Simulation summary

With GGA-PBEsol, we obtain for Sn4PbSi3 in No. 38 a formation energy from the elements of 0.21 eV per atom.
With HSE, we obtain for K3TaSeTe3 in R3m a theoretical bandgap energy of 2.06 eV.
Calculations on Bi3Sb2Se2 in No. 12 with PET-OMAD-S (machine-learned potential) (remark: without LO-TO splitting) yield a highest-frequency Γ mode without LO–TO splitting of 156 cm-1.
Calculations on Y6AsP4Bi in No. 12 (-0.8% uniaxial strain along [001]) with r²SCAN yield a density of states within about 0.4 eV of the Fermi energy of 0.108 states/eV per atom, an energy relative to the unstrained structure of 0.629 meV/atom and an axial stress under uniaxial loading (tensile positive) of -0.997 GPa.
Calculations on TlSbF4 in No. 5 with mBJ (remark: doubtful) yield a hole effective mass (harmonic mean over directions) of 1.931 m0.
Calculations on ZrIrCo in No. 74 (-1% biaxial strain in the (010) plane) with PET-OMat-S (machine-learned potential) yield an energy relative to the unstrained structure of 3.555 meV/atom and an average in-plane stress (tensile positive) of -3.802 GPa.
Calculations on GaAs in P63/mmc (on the lattice of AlAs) with GGA-PBEsol yield a bulk modulus B0 of 103 GPa. Measurements on unstrained GaAs (F-43m) find a bulk modulus of 75.5 GPa (300 K, adiabatic).
Calculations on Cd2Zn2STe3 in R3m with DFT-LDA (remark: doubtful: it includes the strain energy of another functional's geometry) yield a formation energy from the elements of -0.36 eV per atom.
With EAM (force field), we obtain for Zr3PdNiCuAl3 in P-6 (+1.5% biaxial strain in the (11-20) plane) a mean atomic volume of 17.4 A^3/atom.
Calculations on Ni2BrCl3 in No. 1 (P1 order with 50% unlike pairs) with HSE yield a theoretical bandgap energy of 2.38 eV.
Calculations on Zn7CuO8 in No. 123 (+2% biaxial strain in the (110) plane) with WC yield a density of states within about 0.4 eV of the Fermi energy of 0.133 states/eV per atom, a degree of spin polarisation around EF of -11.80 % and a largest atomic spin magnetic moment of 0.269 μ_B.
With GGA-PBEsol, we obtain for SrBi2PbO6 in No. 146 (on the lattice of SrBi2TiO6) a median photon energy hν for optical transitions of 5.627 eV.
Calculations on W2Pt2S3Se5 in No. 6 with rev-vdW-DF2 yield a R(589 nm) of 45.63 %, an index of refraction at 589 nm of 3.861, an imaginary part of the refractive index at 589 nm of 2.185, an index of refraction at 193 nm of 1.907 and an imaginary part of the refractive index at 193 nm of 2.022.
With GGA-PBEsol, we obtain for CsScSe2 in No. 15 an ε∞ (isotropic average) of 4.144, an isotropically averaged refractive index n(λ → ∞) of 2.036 and a lowest zone-centre optic mode frequency (negative when imaginary) of 12.12 cm-1.
With DFT-LDA, we obtain for YLuSb in P4/nmm (remark: doubtful: it includes the strain energy of another functional's geometry) a formation energy from the elements of -0.86 eV per atom.
Calculations on ZnIn3AsSe4 in No. 1 (P1 order with 39% unlike pairs) with PBEsol+D3(BJ) (remark: doubtful: it includes the strain energy of another functional's geometry) yield a formation energy from the elements of -0.39 eV per atom.